formula  space group  theory  volume [Å^3/atom]
ordered ScAgAl$_{0.75}$In$_{0.25}$  Imm2  hybrid DFT (HSE06)  19.5
Na2ZnSnS4  I-42m  optB88-vdW  25.0